## 180° ferroelectric domain wall parallel to (010) in the polar orthorhombic (Pca2_1) phase of ZrO2, tetragonal pattern preserved, polar layers shifted by one half of the cell, strained -2% biaxially across the polar axis
GGA-PBEsol results
remark: not checked against measurements
wall energy: 291.8 mJ/m²
barrier for the whole wall to move one step (with oxygen staying in its cation tetrahedron): 28.1 mJ/m²
change in polarization across the wall (with oxygen staying in its cation tetrahedron): 122.0 μC/cm²

## the 180° domain wall on (100) in polar orthorhombic (Pca21) HfO2, with the tetragonal pattern reversed and the polar layers in register, at -1% biaxial strain across the polar axis
GGA-PBEsol results
remark: not checked against measurements
wall energy: 222.2 mJ/m²
barrier for the whole wall to move one step (with oxygen crossing the cation plane): 40.0 mJ/m²
change in polarization across the wall (with oxygen crossing the cation plane): 134.5 μC/cm²

## the 180° domain wall on (21-30) in wurtzite AlN, an IDB* with a kink every 2½ cells, whose step moves those kinks, at -1% biaxial strain across the polar axis
LDA on r²SCAN+rVV10 geometries results
remark: not checked against measurements
wall energy: 319.4 mJ/m²
barrier for the whole wall to move one step: 215.9 mJ/m²